DFT results

hexagonal BaScGeH (P-6m2) by PBE → volume per atom 23.1 A^3/atom
CdZnTe2 (R3m), -2% biaxial strain in the (0001) plane by PBE → lattice parameter a 4.426 Å, c lattice constant 22.57 Å, mass density 5.632 g/cm3, nearest-neighbor distance averaged over all atoms 2.709 Å, smallest first-neighbour distance of zinc 2.669 Å, longest Zn bond length in the first coordination shell 2.697 Å
cubic CaZrO3 (Pm-3m), under 4.5 GPa by PBE (remark: doubtful) → m_h* (harmonic average over directions) 1.253 m₀
orthorhombic ordered Sc0.5In0.25Ga0.25N (Pmm2), (001) in-plane biaxial strain of +1%, no out-of-plane cell relaxation by PBE → m_h* (harmonic average over directions) 0.621 m₀, E_strain 3.040 meV per atom, average in-plane normal stress (+ tensile, − compressive) 4.388 GPa
rhombohedral In5NP2As2 (R3m) by PET-MAD-S 1.6 (machine-learned potential) → heat of formation -0.20 eV atom⁻¹
CdZn2S3 (P3m1), -1.2% uniaxial strain along [1-100] by PBE → volume per atom 21.9 A^3/atom
Al7PAs6 (R3m), +2.4% uniaxial strain along [0001], other dimensions held by PBE → nearest-neighbor distance averaged over all atoms 2.474 Å, smallest first-neighbour distance of arsenic 2.485 Å, longest As bond length in the first coordination shell 2.519 Å
CuSe, sheet by SevenNet-l3i5 (machine-learned potential) → wavenumber of the lowest-lying optical phonon at the Brillouin zone centre (negative if imaginary) 70.46 cm-1
WReS3Se, sheet, in-plane uniaxial ε = +3%, ⊥ shortest lattice translation by PBE → lattice parameter a 3.161 Å, b lattice parameter 5.724 Å, nearest-neighbor distance averaged over all atoms 2.427 Å, vertical height h between the lowest and highest atoms 3.402 Å, smallest first-neighbour distance of selenium 2.526 Å, longest Se bond length in the first coordination shell 2.538 Å
Al3PAs2 (P3m1) by MACE-MPA-0 (machine-learned potential) → volume per atom 22.4 A^3/atom
VMoTe4, sheet by BLYP → electronic DOS in a window of about ±0.2 eV centered on the Fermi energy 0.492 states/eV per atom
TaS2 (P63/mmc), on the lattice of TaSe2 by r2SCAN → electronic DOS in a window of about ±0.2 eV centered on the Fermi energy 0.801 states/eV per atom
Ca4PSbO (I4mm), -0.8% biaxial strain in the (001) plane by PBEsol → electron band mass 0.23 m₀
TaWN2 (Pmm2), -3% biaxial strain in the (100) plane by rev-vdW-DF2 → volume per atom 10.0 A^3/atom
BaBPF10 (P-62m), +0.5% biaxial strain in the (0001) plane by PET-OMAD-S (machine-learned potential) → volume per atom 14.9 A^3/atom
orthorhombic Hg2NiOF4 (Cmc2_1) by r2SCAN → computed k-mesh bandgap (can be wider than the actual bandgap, values under 0.1 eV given as 0) 0.90 eV